First-principles data

Within RPBE on rescaled r2SCAN geometries, a freestanding 1.17-nm-thick (111)-oriented thin film of HfN [Fm-3m, #225] (9-atomic-layer slab, Hf termination on both surfaces, 300 K, current ∥ [10-1]) (remark: not checked against measurements; functionals differ widely on its moments) is found to have a ballistic conductance per width (Fermi level shifted by -0.2 eV) of 11.2 G₀/nm, a ballistic conductance per width (Fermi level shifted by -0.1 eV) of 10.4 G₀/nm, a ballistic conductance per width (Fermi level shifted by +0.1 eV) of 9.59 G₀/nm and a ballistic conductance per width (Fermi level shifted by +0.2 eV) of 10.5 G₀/nm. C substituting for O, with H added, near the a-Al2O3/a-InGaZnO4 interface (z = 2.8 Å into amorphous InGaZnO4, with z = 0 at interface 1) was studied in DFT-r2SCAN (remark: one site in one model; includes a wider rearrangement of the stack; an unsure charge correction; the passivant doesn't stay bonded at the defect; its depth differs with its charge; not checked against measurements), where its binding energy (positive if bound) relative to interstitial H 4.7 Å into the amorphous InGaZnO4 (Fermi level at the VBM of amorphous InGaZnO4) equals -0.57 eV, its binding energy (positive if bound) relative to interstitial H 4.7 Å into the amorphous InGaZnO4 (Fermi level at mid-gap of amorphous InGaZnO4) equals -0.57 eV and its binding energy (positive if bound) relative to interstitial H 4.7 Å into the amorphous InGaZnO4 (Fermi level at the CBM of amorphous InGaZnO4) equals -0.57 eV. A P atom occupying a N lattice site neighboring a Li atom occupying a Ga lattice site in GaN (global-minimum configuration found for each charge state) was studied in DFT-HSE06 (remark: not checked against measurements), where its relaxation volume (charge -1, Fermi level at the valence band top) equals 11.7 Å³, its relaxation volume (charge -1, Fermi level at the conduction band bottom) equals 5.6 Å³, its slope of the formation energy with tensile biaxial strain in the (001) plane (charge -1, Fermi level at the valence band top) equals -299 meV/% and its slope of the formation energy with tensile strain under uniaxial stress along [100] (charge -1, Fermi level at the valence band top) equals -102 meV/%. Vacancy-mediated migration of Ir in TiSi [Pnma, #62] (Si-site substitution plus Si vacancy, b < c < a cell convention, element-rich limits at the elemental phases or spontaneous vacancy onset, ignoring other compounds) was studied in RPBE on r2SCAN geometries (remark: the same calculation in r2SCAN missed its lab check; an upper bound; diffusion in real samples may be far faster), where its activation energy of diffusion with equilibrium vacancies (Ti-rich) equals 3.45 eV and its activation energy of diffusion with equilibrium vacancies (Si-rich) equals 4.93 eV.